DFT results

- gas-phase dissociative ionization e⁻ + 1,2,4,5-C6H2F4 → C6H2F3 (SMILES Fc1[c]cc(F)c(F)c1) + F⁺ + 2 e⁻, parent molecule: 1,2,4,5-tetrafluorobenzene: PBE0-D3(BJ)//ωB97X-D3(BJ) thermochemical threshold E_th(0 K) 22.69 eV
- the gas-phase dissociative ionization e⁻ + MoHF2 → MoHF⁺ + F + 2 e⁻: ωB97M-V//ωB97X-D3(BJ) (remark: not checked against measurements) thermochemical threshold E_th(0 K) 13.82 eV